Task: estimate the PBEsol result for Ba₄Ga₄Al₃Si (space group I-42m).
Answer: Voigt–Reuss–Hill shear modulus 19.97 GPa, Hill Young's modulus EH 48.32 GPa, ω_max(Γ) of the simulation cell 266.0 cm^-1, Hill-averaged Poisson ratio 0.210, vL (polycrystal) 3.342 km/s and transverse acoustic velocity vT in polycrystalline form 2.025 km/s

Task: estimate the PBEsol result for Ta2WCO2 (space group Amm2).
Answer: formation energy per atom -0.96 eV/atom

Q: What does PBEsol give for InAl₂PAs₂ (space group Immm)?
A: The DOS within ~0.2 eV of EF is 0.372 states/eV per atom.

Q: What does HSEsol give for ordered Cs₂RbP₀.₅As₀.₅ (space group P-6m2)?
A: The theoretical Eg is 0.42 eV.

Task: estimate the HSE06 result for TiNbWAl (space group P4mm).
Answer: Debye temperature ΘD from the average sound velocity 378.5 K

Task: estimate the PET-OMAD-S (machine-learned potential) result for WPd₃ (space group I4/mmm).
Answer: formation energy per atom -0.08 eV/atom

Task: estimate the r2SCAN result for Rb₂AuCuSe₂ (space group C2/m).
Answer: lowest q = 0 optical phonon frequency ν_opt (minus sign if imaginary) 25.73 cm^-1, mean high-frequency relative permittivity 4.435 and orientationally averaged refractive index in the long-wavelength limit 2.106

Task: estimate the PBEsol result for KLiPdF₆ (space group P312).
Answer: Voigt–Reuss–Hill shear modulus 13.09 GPa, Hill Young's modulus EH 33.99 GPa, elastic constant C11 47.95 GPa, elastic constant C12 20.06 GPa and elastic constant C13 19.19 GPa

Task: estimate the r2SCAN result for Cs₂AlBr₅ (space group P4/mmm) (remark: doubtful).
Answer: hole conductivity effective mass (directional harmonic mean) 1.315 m_0

Task: estimate the r2SCAN+D3(BJ) result for SiSbSe₃ (space group R-3).
Answer: cell volume per atom 26.3 Å³ per atom

Q: What does r2SCAN give for Li₄AgAu₃Se₄ (space group C2/m) (constrained to the Li₄AgAu₃S₄ lattice)?
A: The lowest q = 0 optical phonon frequency ν_opt (minus sign if imaginary) is -28.20 cm^-1.

Q: What does r2SCAN+rVV10 give for Ag₂Al₅ (space group C2/m) (constrained to the Co₂Al₅ lattice)?
A: The theoretical Eg is 0.00 eV.

Task: estimate the mBEEF result for Ru₂Si (space group P-62m) (remark: doubtful: it includes the strain energy of another functional's geometry).
Answer: formation energy per atom -0.32 eV/atom

Q: What does r2SCAN+D3(BJ) give for shcherbinaite (V₂O₅) (+1.5% (100) biaxial strain)?
A: The static dielectric constant is 16.9.
In the lab, unstrained V2O5 (Pmmn) shows a static permittivity of 13.8.

Task: estimate the r2SCAN result for TiNbAu (space group P4/nmm).
Answer: formation energy per atom -0.32 eV/atom

Q: What does r2SCAN give for Y₃Co₂Ga (space group P4/mmm) (-1.5% (001) biaxial strain)?
A: The DOS within ~0.2 eV of EF is 0.485 states/eV per atom, the spin polarization near the Fermi level is -3.48 %, the largest local magnetic moment (spin contribution) is 1.433 μ_B, the strain energy per atom is 4.427 meV per atom and the average in-plane stress (tensile positive) is -2.111 GPa.

Task: estimate the r2SCAN result for Cs₄TlICl₄ (space group I4/m).
Answer: mean high-frequency relative permittivity 2.733, orientationally averaged refractive index in the long-wavelength limit 1.653 and birefringence Δn (ne − no) 0.106

Task: estimate the PET-MAD-S 1.6 (machine-learned potential) result for WCo (space group Pmma) ((001) in-plane biaxial strain of +1.5%, no out-of-plane cell relaxation).
Answer: strain energy per atom 11.67 meV per atom and average in-plane stress (tensile positive) 9.400 GPa

Q: What does HSE06 give for ordered AlSnSe₁.₅S₀.₅ (space group Fmm2) (uniaxially strained by -1.5% along [010])?
A: The theoretical Eg is 0.00 eV.

Task: estimate the PBEsol+SOC result for ordered Ba₀.₅Sr₀.₅AgP (space group P-3m1).
Answer: Voigt–Reuss–Hill shear modulus 37.89 GPa, Hill Young's modulus EH 94.30 GPa, elastic constant C11 135.9 GPa, elastic constant C12 43.43 GPa, elastic constant C13 34.80 GPa and elastic constant C33 77.97 GPa

Task: estimate the PET-OMat-S (machine-learned potential) result for MgZnO2 (space group Pmmn).
Answer: mean phonon thermal conductivity κph at a temperature of 300 K 8.502 W/(m·K) and lattice thermal conductivity (κxx + κyy + κzz)/3 at 300 K with one isotope per element 8.606 W/(m·K)

Q: What does PET-OMAD-S (machine-learned potential) give for AlPtCu₄ (space group F-43m)?
A: The lowest q = 0 optical phonon frequency ν_opt (minus sign if imaginary) is 33.39 cm^-1.

Q: What does r2SCAN give for Sr2AuSb (space group Fm-3m)?
A: The formation energy per atom is -1.07 eV/atom.

Task: estimate the PBEsol result for ordered In₀.₅Ga₀.₅S (space group Pmn2₁).
Answer: transverse acoustic velocity vT in polycrystalline form 2.278 km/s and Debye temperature ΘD from the average sound velocity 271.2 K

Q: What does r2SCAN+D3(BJ) give for ordered In₁.₅Al₀.₅S₃ (space group Cm) (at 4 gigapascals) (remark: without LO-TO splitting)?
A: The top zone-centre optical mode is 557 cm^-1.

Task: estimate the SCAN+rVV10 result for TaCu (space group Pmmn).
Answer: DOS within ~0.2 eV of EF 0.431 states/eV per atom and average vF 4.676 10⁵ m/s

Task: estimate the r2SCAN+D3(BJ) result for ZrHf₂Se₄Te₂ (space group P3m1).
Answer: formation energy per atom -1.37 eV/atom

Q: What does r2SCAN give for NaMoGa₂F₆ (space group Fm-3m)?
A: The net spin moment is 0.30 μB/atom.

Q: What does r2SCAN+SOC give for Hf₃NbC₂N₂ (space group P4/mmm)?
A: The cell volume per atom is 11.7 Å³ per atom.

Task: estimate the HSE06 result for Cu₂Ga₃ (space group P-3m1) (uniaxially strained by +2.25% along [0001]).
Answer: DOS within ~0.2 eV of EF 0.320 states/eV per atom, strain energy per atom 2.974 meV per atom and uniaxial normal stress (compression negative) 2.994 GPa

Task: estimate the AM05 result for V5Mo2 (space group I4/mmm).
Answer: DOS within ~0.2 eV of EF 1.224 states/eV per atom

Task: estimate the LDA result for ordered YSe₀.₅S₀.₅ (space group R3m).
Answer: DOS within ~0.4 eV of EF 0.266 states/eV per atom